Crystal  Case  Theory  Remark  Result
a free-standing (112) film of 8 cation layers cut from tetragonal (P42/nmc) HfO2  indexed on a 3.6 × 3.6 × 5.2 Å cell, with 5 H2O taken up on each face per 36 Å² cell  PBEsol on r²SCAN+rVV10 geometries  the same calculation in r2SCAN+rVV10 missed its lab check; the film left that phase as it relaxed, and what it became depends on the search  ΔE_ads per H₂O vs. the bare slab (exothermic if negative) -1.354 eV
unsupported 8-cation-layer (001) slab cleaved from ferroelectric o-ZrO₂ (Pca21)  polar along c, each face carrying 2 H₂O per 27 Å² cell, with 1 H⁺ fewer on the positive face and 1 more on the negative face  PBEsol on r²SCAN+rVV10 geometries  not checked against measurements; rough, as the bare film leaves this phase  change in total energy per cell when the adsorbate-free film takes up H₂O (negative if stabilizing) -5.861 eV
unsupported 8-cation-layer (011) slab cleaved from ferroelectric o-Hf₀.₅Zr₀.₅O₂ (Pca21)  polarization along c, Hf and Zr on alternating planes, (1×2) surface cell of 75 Å² with 1 OH⁻ bound to the positive side and 1 H⁺ to the negative side  r²SCAN+rVV10  not checked against measurements; includes the effect of the field from its faces' net charge; rough, as the bare film leaves this phase  ΔE per surface charge pair added by H₂O uptake, vs. the bare slab (negative if favorable) 0.141 eV